DFT results

Within TASK, Cd₃S₄Se₂Zn₃ (No. 156) is found to have a m_h* (harmonic average over directions) of 0.504 m_e.

Within evGW0@r2SCAN, KMg₄Sb₃ (No. 166) is found to have a calculated direct gap E_g,dir of 1.884 eV.

GeMo₂Si₇W₂ (No. 107) (at a pressure of 3 GPa) was studied in DFT-r2SCAN, where its N(E) within ~0.4 eV of E_F equals 0.103 states/eV per atom.

Within DFT-PBEsol, FPrTe (No. 129) is found to have a ΔH_f of -2.55 eV atom⁻¹.

Hf2NbSi (P4/mmm) was studied in MS-B86bl, where its calculated electronic band gap equals 0.00 eV.

Within DFT-r2SCAN, CuS (No. 186) (+1.2% (0001) biaxial strain) is found to have a N(E) within ~0.4 eV of E_F of 0.789 states/eV per atom, an E_strained − E_unstrained of 1.932 meV/atom and a mean in-plane stress (negative in compression) of 1.472 GPa.

BaNPt (No. 131) was studied in r2SCAN+SOC, where its N(E) within ~0.2 eV of E_F equals 0.297 states/eV per atom.

Within DFT (LDA), GeNiPd (No. 129) (ε_[001] = -1%, uniaxial) is found to have a cell volume per atom of 12.9 Å³/atom.